rSCAN gives TaRuCuPt (space group Pmmm) (remark: doubtful: it includes the strain energy of another functional's geometry) a ΔE_f of -0.41 eV atom⁻¹. GGA-PBEsol predicts that Co1 Pt4 Si3 (space group C2/m) has a density of 13.91 g/cc, a mean NN distance of 2.375 Å, a lattice parameter along the a axis of 9.483 Å, a b-axis lattice constant of 3.487 Å, a length of lattice vector c of 8.111 Å and a lattice angle β of the conventional cell of 124.7 degrees. GGA-PBEsol gives C1 Si1 Sn1 Ta1 (space group Pmm2) (remark: doubtful) a DOS near E_F (about ±0.2 eV) of 0.647 states/eV per atom. HSE gives Ag3 Au4 Pd1 (space group I4/mmm) a calculated band gap E_g of 0.00 eV. rev-vdW-DF2 gives Nb2 Te9 (space group C2/c) a ΔE_f of -0.26 eV atom⁻¹. PET-OMat-S (machine-learned potential) predicts that Ba2UMnO6 (space group Fm-3m) (remark: doubtful: the cell is unstable against strain in DFT) has a Voigt–Reuss–Hill shear modulus of 52.11 GPa, an E_Hill of 133.0 GPa, a single-crystal elastic constant C11 of 158.7 GPa, a single-crystal elastic constant C12 of 69.44 GPa, a single-crystal elastic constant C44 of 57.79 GPa and a ν (Hill average) of 0.277. revPBE0 predicts that C5H4N2O3Se2 (space group P-1) has a calculated band gap E_g of 3.89 eV. As measured, unstrained C1 Si1 (phase not stated) has a hole mass of 1 m_e (mean value). r²SCAN gives C1 Si1 (space group P3m1) ([11-20], [0001] shear strain component = +2.25%) a directional harmonic mean hole mass ⟨1/m_h*⟩⁻¹ of 0.585 mₑ, an optical transition energy (median) of 7.995 eV, a strain energy per atom of 2.844 meV per atom and a shearing stress of 3.921 GPa. SevenNet-0 (machine-learned potential) gives Hf4 Mo3 (space group R-3m) (using the Nb4Mo3 cell parameters) a bulk modulus K of 206 GPa. PET-OMat-S (machine-learned potential) gives Al2 Ga1 Pt6 Zn3 (space group Cmmm) a Voigt–Reuss–Hill shear modulus of 58.27 GPa, an E_Hill of 156.9 GPa, a ν (Hill average) of 0.347, a longitudinal wave speed c_L in a polycrystal of 4.211 km s⁻¹, a polycrystalline shear wave velocity of 2.040 km s⁻¹ and a Debye temperature derived from elastic moduli of 278.5 K. MACE-MPA-0 (machine-learned potential) predicts that Ni1 Pd1 Si1 (space group P4/nmm) has a single-crystal elastic constant C44 of 39.71 GPa, a ν (Hill average) of 0.356, a longitudinal wave speed c_L in a polycrystal of 5.358 km s⁻¹, a polycrystalline shear wave velocity of 2.534 km s⁻¹ and a Debye temperature derived from elastic moduli of 351.0 K. GW (G₀W₀@r2SCAN) predicts that Sn1 Sr2 Te3 (space group P-3m1) has a calculated minimum direct energy gap of 2.138 eV. PET-OMat-S (machine-learned potential) gives Au2 Bi1 Cu2 Sn1 (space group Cmcm) a mean atomic volume of 19.7 Å³/atom. r2SCAN+D3(BJ) gives Ba2CaS3 (space group P-3m1) (remark: doubtful: it includes the strain energy of another functional's geometry) a ΔE_f of -2.47 eV atom⁻¹. MACE-MPA-0 (machine-learned potential) gives InB4PSb4 (space group I-4) a mean atomic volume of 19.3 Å³/atom. LAK gives Ag3 S4 Tl1 Zr1 (space group P-43m) ((001) in-plane biaxial strain of +1%) a conduction-band effective mass of 0.70 mₑ. GGA-PBEsol predicts that Fe3 Pd5 (space group P4/mmm) has a mean atomic volume of 13.6 Å³/atom. PBEsol+SOC gives Co1 Hf1 Si2 Ti1 (space group I-4m2) a net magnetization of 0.21 μB/atom. HSE06+D3 predicts that C2H8ClNOGe (space group P-1) has a calculated band gap E_g of 5.32 eV. r²SCAN gives La4 O10 Pb1 Sn1 (space group P2/m) (ε = +4.5% along [010], all other strain components zero) a calculated minimum direct energy gap of 1.391 eV. SevenNet-l3i5 (machine-learned potential) gives Cd2 Ni1 Pd5 (space group I4/mmm) a ΔE_f of -0.19 eV atom⁻¹. LDA+U predicts that C14H6Mn2O6 (space group P-1) (remark: doubtful) has a directional harmonic mean hole mass ⟨1/m_h*⟩⁻¹ of 7.591 mₑ. HSE gives S6 Ta3 W1 (space group R3) (remark: doubtful: it includes the strain energy of another functional's geometry) a ΔE_f of -0.82 eV atom⁻¹. GGA-PBEsol gives Ba1 La5 Te8 (space group I-4) a single-crystal elastic constant C33 of 107.1 GPa, a single-crystal elastic constant C44 of 25.58 GPa, a ν (Hill average) of 0.270, a longitudinal wave speed c_L in a polycrystal of 3.664 km s⁻¹, a polycrystalline shear wave velocity of 2.058 km s⁻¹ and a Debye temperature derived from elastic moduli of 215.1 K.